{"compound": "orthorhombic HfSe5", "space_group": "Cmcm, orthorhombic", "method": "HSE06 with spin-orbit coupling", "bandgap calculated using HSE06 with SOC [eV]": 0.15}
{"compound": "cubic InAs", "space_group": "F-43m, cubic", "method": "HSE06 with spin-orbit coupling", "bandgap calculated using HSE06 with SOC [eV]": 0.31, "E_inv (HSE06, negative for inverted bands) [eV]": 0.31}
{"compound": "trigonal Sr2Bi2Te5", "space_group": "P-3m1, trigonal", "method": "HSE06 with spin-orbit coupling", "bandgap calculated using HSE06 with SOC [eV]": 0.05, "E_inv (HSE06, negative for inverted bands) [eV]": -0.10}
{"compound": "tetradymite-type Sb2Te2Se", "method": "HSE06 with spin-orbit coupling", "bandgap calculated using HSE06 with SOC [eV]": 0.03, "E_inv (HSE06, negative for inverted bands) [eV]": 0.03}